{"compound": "MnPbSb2O8", "space_group": "Cmmm", "method": "rMS-RPBEl", "density of states N(E) averaged over approximately E_F ± 0.4 eV [states/eV per atom]": 0.141, "spin polarization P close to the Fermi level [%]": 9.45, "largest atomic spin magnetic moment [Bohr magnetons]": 3.581}
{"compound": "TaWSn2S8", "space_group": "P3m1", "system": "on the lattice of TaWV2S8", "method": "r²SCAN", "density of states N(E) averaged over approximately E_F ± 0.4 eV [states/eV per atom]": 0.250}
{"compound": "NiPt3Si8", "space_group": "Pm-3m", "system": "+1.2% biaxial strain in the (110) plane", "method": "BLYP", "density of states N(E) averaged over approximately E_F ± 0.4 eV [states/eV per atom]": 0.320}
{"compound": "Au4SnGeSb2", "space_group": "P2/m", "method": "HSE", "density of states N(E) averaged over approximately E_F ± 0.4 eV [states/eV per atom]": 0.355}
{"compound": "Ti3Co2Si3", "space_group": "Cmcm", "system": "+2.4% uniaxial strain along [010]", "method": "SCAN", "density of states N(E) averaged over approximately E_F ± 0.4 eV [states/eV per atom]": 0.734}
{"compound": "Co2CuPtIr2Si6", "space_group": "Pm", "method": "GGA-PBEsol", "remark": "doubtful: the cells may differ in a second way, such as a distortion that only some of them made, so their differences needn't come from the stated change", "density of states N(E) averaged over approximately E_F ± 0.4 eV [states/eV per atom]": 0.369}
{"compound": "Cs2MoI3Br3", "space_group": "P-3m1", "system": "+2% biaxial strain in the (0001) plane", "method": "r2SCAN+rVV10", "density of states N(E) averaged over approximately E_F ± 0.4 eV [states/eV per atom]": 0.487, "spin polarization P close to the Fermi level [%]": 76.65, "largest atomic spin magnetic moment [Bohr magnetons]": 1.964}
{"compound": "La3TiAl2O9", "space_group": "P-3m1", "method": "r²SCAN", "remark": "doubtful: the run may have ended in a false, metastable or unconverged electronic or spin state", "density of states N(E) averaged over approximately E_F ± 0.4 eV [states/eV per atom]": 0.266, "largest atomic spin magnetic moment [Bohr magnetons]": 0.689}
{"compound": "Sn3Si3C4Ge2", "space_group": "P3m1", "method": "GGA-PBEsol", "density of states N(E) averaged over approximately E_F ± 0.4 eV [states/eV per atom]": 0.137}
{"compound": "Ga3Al5N7P", "space_group": "P3m1", "method": "AM05", "density of states N(E) averaged over approximately E_F ± 0.4 eV [states/eV per atom]": 0.061}
{"compound": "ZrNb2ReS8", "space_group": "P3m1", "system": "+2.25% shear strain between [1-100] and [11-20]", "method": "v2-sregTM", "density of states N(E) averaged over approximately E_F ± 0.4 eV [states/eV per atom]": 0.579}
{"compound": "W7Co6", "space_group": "R-3m", "method": "r²SCAN", "density of states N(E) averaged over approximately E_F ± 0.4 eV [states/eV per atom]": 0.812}
{"compound": "SrMg2SnGe", "space_group": "I4mm", "method": "GGA-PBEsol", "remark": "doubtful: the average over energy may be far from the value at the Fermi level itself, and can even change the other way", "density of states N(E) averaged over approximately E_F ± 0.4 eV [states/eV per atom]": 0.364}
{"compound": "Mg4Ir3RhPt4Zn4", "space_group": "P-43m", "method": "GGA-PBEsol", "density of states N(E) averaged over approximately E_F ± 0.4 eV [states/eV per atom]": 0.316}
{"compound": "Ti2SSe3", "space_group": "Pmm2", "method": "r2SCAN+rVV10", "density of states N(E) averaged over approximately E_F ± 0.4 eV [states/eV per atom]": 0.426}
{"compound": "HfTa3Nb2Ru6", "space_group": "P4mm", "method": "BEEF-vdW", "density of states N(E) averaged over approximately E_F ± 0.4 eV [states/eV per atom]": 0.901}
{"compound": "pyrite-type IrO2", "system": "+3% biaxial strain in the (001) plane", "method": "mBEEF", "density of states N(E) averaged over approximately E_F ± 0.4 eV [states/eV per atom]": 0.644}
{"compound": "ZrMnRh2", "space_group": "P4/mmm", "method": "r²SCAN", "density of states N(E) averaged over approximately E_F ± 0.4 eV [states/eV per atom]": 0.323, "largest atomic spin magnetic moment [Bohr magnetons]": 3.946}
{"compound": "Hf8NiGe3", "space_group": "P422", "method": "r²SCAN", "density of states N(E) averaged over approximately E_F ± 0.4 eV [states/eV per atom]": 0.745}
{"compound": "In2BiS4", "space_group": "Imma", "system": "+4.5% uniaxial strain along [010]", "method": "r²SCAN", "remark": "doubtful: the average over energy may be far from the value at the Fermi level itself, and can even change the other way", "density of states N(E) averaged over approximately E_F ± 0.4 eV [states/eV per atom]": 0.256}
{"compound": "MgIrAgIn", "space_group": "F-43m", "method": "MS2", "density of states N(E) averaged over approximately E_F ± 0.4 eV [states/eV per atom]": 0.394}
{"compound": "Ag2ZnGeSe3Te", "space_group": "Amm2", "method": "WC", "density of states N(E) averaged over approximately E_F ± 0.4 eV [states/eV per atom]": 0.271}
{"compound": "Cu12Zn3Sn", "space_group": "P4/mmm", "system": "at 8 GPa", "method": "r²SCAN", "density of states N(E) averaged over approximately E_F ± 0.4 eV [states/eV per atom]": 0.260}
{"compound": "GeSb", "space_group": "Pmna", "system": "on the lattice of SnSb", "method": "AM05", "remark": "doubtful", "density of states N(E) averaged over approximately E_F ± 0.4 eV [states/eV per atom]": 0.537}
{"compound": "Mo3VSe3Te5", "space_group": "P3m1", "system": "at 3 GPa", "method": "rev-vdW-DF2", "density of states N(E) averaged over approximately E_F ± 0.4 eV [states/eV per atom]": 0.232, "spin polarization P close to the Fermi level [%]": -15.42, "largest atomic spin magnetic moment [Bohr magnetons]": 0.777}
{"compound": "Pt3O4", "space_group": "Pm-3n", "system": "-1% uniaxial strain along [001]", "method": "GGA-PBEsol", "remark": "doubtful", "density of states N(E) averaged over approximately E_F ± 0.4 eV [states/eV per atom]": 0.666}
{"compound": "ScNbN2", "space_group": "P3m1", "method": "r²SCAN", "density of states N(E) averaged over approximately E_F ± 0.4 eV [states/eV per atom]": 0.264, "relative energy vs. P63/mmc ordering [meV/atom]": 237.5}
{"compound": "Cu4In3Bi", "space_group": "C2/c", "method": "MVS", "density of states N(E) averaged over approximately E_F ± 0.4 eV [states/eV per atom]": 0.330}
{"compound": "IrPtNi4Si6", "space_group": "Pmm2", "method": "optB86b-vdW", "density of states N(E) averaged over approximately E_F ± 0.4 eV [states/eV per atom]": 0.263}
{"compound": "MgAs4Se8", "space_group": "C2/m", "method": "HLE17", "remark": "doubtful: the cells may differ in a second way, such as a distortion that only some of them made, so their differences needn't come from the stated change", "density of states N(E) averaged over approximately E_F ± 0.4 eV [states/eV per atom]": 0.347}
{"compound": "ReW3Se7Te", "space_group": "P3m1", "method": "HSE06+D3(BJ)", "density of states N(E) averaged over approximately E_F ± 0.4 eV [states/eV per atom]": 0.145, "polycrystalline shear modulus in the Voigt-Reuss-Hill approximation [GPa]": 53.76, "Young's modulus (Voigt–Reuss–Hill average) [GPa]": 127.7, "second-order elastic constant C11 [GPa]": 205.3, "second-order elastic constant C12 [GPa]": 25.78, "second-order elastic constant C13 [GPa]": 25.87}
{"compound": "Ta2MnPd9", "space_group": "I4/mmm", "system": "-1.2% uniaxial strain along [100]", "method": "r²SCAN", "remark": "not the ground state", "density of states N(E) averaged over approximately E_F ± 0.4 eV [states/eV per atom]": 0.482, "spin polarization P close to the Fermi level [%]": 6.96, "largest atomic spin magnetic moment [Bohr magnetons]": 4.419, "strain energy per atom [meV/atom]": 1.819, "axial stress under uniaxial loading (tensile positive) [GPa]": -3.274}